Computed values

Crystal  Space group  Case  Functional  Result
NiB  Cmcm  (100) surface, 8.7 Å film  PBEsol  electronic density of states near the Fermi level (within about 0.2 eV) 0.401 states/eV per atom
KAu4SnGe  Ima2  -  PBE  V/N 23.7 Å³ per atom